DFT results

DFT-HSE06 gives Hf substituting for Cu in stannite Cu2HgSnSe4 (space group I-42m) (1 in 8) (remark: doubtful: it includes the strain energy of another functional's geometry) a substitutional energy of 0.35 eV.
vdW-DF-C09 gives the (001) surface of Cs2Po5 (space group C2/m) (5.3 Å film) an electron affinity χ of 2.50 eV.
DFT-PBEsol gives Pd₁₄BiPbAs₄ (space group Cmmm, No. 65) a mass per unit volume of 11.08 g/cm³, an average distance from each atom to its closest neighbor of 2.561 Å, a unit-cell edge length a of 5.731 Å, a unit-cell edge length b of 20.06 Å, a lattice parameter c of 5.750 Å and an average bond length from Bi to its 12 closest atoms of 2.902 Å.
BEEF-vdW gives Ca₂Pd₄InSb₃ (space group P4̄m2, No. 115) an average DOS within approximately ±0.4 eV of the Fermi level of 0.497 states/eV per atom.
mBEEF predicts that Zr₂Ti₂NbN₅ (space group R3m, No. 160) has an average DOS within approximately ±0.4 eV of the Fermi level of 0.393 states/eV per atom.
PET-OMAD-S (machine-learned potential) predicts that Sc₅CN₄ (space group I4/m, No. 87) has a bulk modulus B of 192 GPa.
Experiment gives undoped B2O3 (phase not stated) a band gap of 9.0 eV. DD-r²SCANH gives H_O (3-fold site) in beta-boric oxide (1/18 substitution) (remark: doubtful) a calculated width of the largest electronic gap close to EF of 4.433 eV.
DFT-HSE06 predicts that Pb substituting for Al in Ga4AlAsSb4 (space group R3m) (1 in 4) has an average DOS within approximately ±0.4 eV of the Fermi level of 0.085 states/eV per atom.
DFT-PBEsol predicts that Al4In2N5As (space group P1) has a volume per atom of 13.5 Å³ per atom.
HISS+SOC predicts that a barium fluorotitanate(112̄0) slab (space group R3̄m, No. 166) (11.1 Å thick film) (remark: doubtful: it includes the strain energy of another functional's geometry) has a surface energy γ of 0.21 J m-2.
r²SCAN+rVV10 predicts that neutral V_O in Ba₂YHfO₆ (space group Fm3̄m, No. 225) (40-atom supercell) has an average DOS within approximately ±0.4 eV of the Fermi level of 0.609 states/eV per atom.
SevenNet-0 (machine-learned potential) predicts that Ba₈N₄BrClI₂ (space group P2/m, No. 10) has a Hill shear modulus of 14.82 GPa, a polycrystalline Young's modulus (Hill) of 39.27 GPa, a Γ-point frequency of the computational cell's topmost phonon branch of 310.1 cm^-1, a Ba₄N₂BrI–Ba₄N₂ClI mixing energy (R3̄m endmembers as reference) of 1.758 meV/atom, a ν (Hill average) of 0.325 and a longitudinal sound speed in the polycrystalline material of 3.342 km/s.
MACE-MPA-0 (machine-learned potential) gives Y4ScCu5 (space group P4/mmm) (remark: without LO-TO splitting) an ω_max(Γ) of 172 cm^-1.
DFT-HSE06 gives a KHSe₃(001) slab (space group P1̄, No. 2) (12.6 Å thick film) a calculated Eg of 1.83 eV.
BEEF-vdW gives Ti₆Al₂PN (space group C2/m, No. 12) a volume per atom of 15.4 Å³ per atom.
GAM gives ZrIrP (space group Pnma, No. 62) an average DOS within approximately ±0.4 eV of the Fermi level of 0.271 states/eV per atom.
DFT-HSE06 predicts that Sc₈InS₄ (space group I4/m, No. 87) has a calculated Eg of 0.00 eV.
r²SCAN+rVV10 predicts that an YCuBC(100) slab (space group P4/nmm, No. 129) (8.9 Å thick film) (remark: doubtful: it includes the strain energy of another functional's geometry) has a surface energy γ of 2.30 J m-2.
DFT-PBEsol gives lutetium scandium oxide (space group P6₃/mmc, No. 194) a Debye characteristic temperature from elastic data of 462.1 K.
r²SCAN+SOC predicts that Se_S (3-fold site) in Chevrel-phase SrMo₆S₈ (1/16 substitution) has an average DOS within approximately ±0.4 eV of the Fermi level of 0.477 states/eV per atom.
optB88-vdW gives N_S (site 1 of 6) in TaMoS₃Te (space group Pm, No. 6) (1/12 substitution) a substitutional energy of 1.75 eV.
DFT-HSE06 predicts that Mg₈S₆TeSe (space group I4̄2m, No. 121) has a formation enthalpy of -1.44 eV atom⁻¹.
DFT-HSE06 gives the (11-20) surface of TiVMo2N4 (space group P-6m2) (7.0 Å film) a WF of 3.95 eV.
PBEsol+DMFT predicts that Ni_V in HfV₂H₄ (space group I4₁/a, No. 88) (dopant: Ni, 12.5%) has a maximum long-time d-shell magnetic moment in the paramagnetic phase of 0.428 μB and a largest instantaneous d-shell moment m_inst of 1.921 μB.
SG4 gives BaRhZn2 (space group R3m) (remark: doubtful: it includes the strain energy of another functional's geometry) a formation enthalpy of -0.26 eV atom⁻¹.
DFT-PBEsol gives a RbGdTe₄(100) slab (space group P4/nbm, No. 125) (6.8 Å thick film) a highest spin moment of any atom of 6.968 μB.
TM predicts that a NiSn₂(010) slab (space group Pnma, No. 62) (4.0 Å thick film) (remark: doubtful: it includes the strain energy of another functional's geometry) has a surface energy γ of 1.14 J m-2.
In experiments on YCuO2 (phase not stated), the optical gap is 3.5 eV. DFT-HSE06 predicts that 2H-YCuO₂ has a calculated width of the largest electronic gap close to EF of 3.976 eV and a calculated energy gap between occupied and unoccupied states of 3.976 eV.
DFT-r2SCAN gives neutral V_Pd (site 2 of 5) in MnPd₁₂Sb₃ (space group P4/mmm, No. 123) (relative to the pure elements, supercell of 32 atoms) (remark: doubtful: it includes the strain energy of another functional's geometry) a defect formation energy of 0.77 eV.
DFT-HSE06 predicts that the (100) surface of ZrIn2Ga (space group I4/mmm) (6.1 Å film) has a WF of 4.18 eV.
DFT-r2SCAN gives CsCuCdSe₂ (space group C2/m, No. 12) a unit-cell edge length a of 6.685 Å, a unit-cell edge length b of 14.69 Å and a lattice parameter c of 6.118 Å.
DFT-HSE06 gives a Ba₃Zn₂P₄(010) slab (space group C2/m, No. 12) (4.3 Å thick film) a calculated Eg of 0.84 eV.